BaZnAsF [P4/nmm, tetragonal], point defect As_{F}
functional: HSE06 hybrid DFT
transition level above valence band (+1/0): 0.39 eV
transition level below conduction band (+1/0): 0.61 eV

B2 LaIn (111) surface, top layer In, then La
functional: r2SCAN meta-GGA
work function: 3.98 eV

Co2Si [Pnma, orthorhombic], dilute V dopant
functional: r2SCAN meta-GGA
remark: it replaces Co; with a chemical potential of 0.0 eV for the replaced atom
heat of solution from its element: -0.27 eV

zinc-blende GeSi [F-43m, cubic], point defect O_{i}, under the most favorable growth conditions for the defect
functional: r2SCAN with HSE06 band edges
remark: further charges may be stable
formation energy with Fermi level at valence band top (charge 0): 2.30 eV
formation energy with Fermi level at valence band top (charge -2): 5.25 eV

BaSrAu [C2/m, monoclinic]
functional: r2SCAN+rVV10
nearest neighbours (Sr–Au): 3.27 Å
nearest neighbours (Ba–Au): 3.40 Å

BTe [R-3m, rhombohedral]
functional: HSE06 hybrid DFT
calculated layer band gap: 2.48 eV

Ag7PS6 [P213], interstitial Cu
functional: r2SCAN with HSE06 band edges
remark: further charges may be stable
transition level above valence band (+1/-1): 1.93 eV
transition level below conduction band (+1/-1): 0.04 eV

double perovskite Ba2InNbO6, point defect W_{Nb}
functional: HSE06 hybrid DFT
remark: further charges may be stable
transition level above valence band (+1/0): 3.82 eV
transition level below conduction band (+1/0): 1.30 eV
transition level above valence band (0/-1): 4.41 eV
transition level below conduction band (0/-1): 0.71 eV